2.7 nm⁻² HF adsorbed on β-Si3N4(0001) with 6.0 nm⁻² OH and 6.0 nm⁻² NH (surface area of 1.50 nm² per cell) was studied in RPBE//r2SCAN+rVV10 (remark: a rebuilt layer, which a real surface needn't reach; the starting surface has a lower form), where its vacuum-level shift ΔE_vac from the unmodified surface, with the slab-interior potential as reference equals -1.12 eV. Within rev-vdW-DF2//r2SCAN+rVV10, Ge(100)-(2×1):Cl (one Cl per dimer atom) with 0.8 O per nm² adsorbed (surface area of 1.28 nm² per cell) (remark: a rebuilt layer, which a real surface needn't reach; r2SCAN+rVV10 missed its lab check on level shifts) is found to have a vacuum-level shift ΔE_vac from the unmodified surface, with the slab-interior potential as reference of 0.06 eV.